With PBEsol on HSE06 geometries, we obtain for nitrogen replacing oxygen paired with scandium replacing hafnium in monoclinic hafnium(IV) oxide [P21/c] (charge -1, spin 1/2, on the O site with 4 Hf at a mean 2.20 Å, about C1 symmetry, nucleus: O with 2 Hf at 2.04 to 2.10 Å and 1 Sc at 2.07 Å, 2.63 Å from the atom with the most spin, mean of 2 alike) (remark: this charge is never the stable one; the sign means little, as η is near 1) a quadrupole coupling eQVzz/h of ¹⁷O of -1.01 MHz.
Calculations on Y on Zr's site in monoclinic ZrO2 [P21/c] (charge 0, spin 1/2, about C1 symmetry, nucleus: O with 3 Zr at 2.06 to 2.18 Å, 2.68 Å from the atom with the most spin) with HSE (remark: a lower, rearranged state exists; the sign means little, as η is near 1) yield a quadrupole coupling eQVzz/h of ¹⁷O of 0.91 MHz and a field-gradient asymmetry η of 0.97.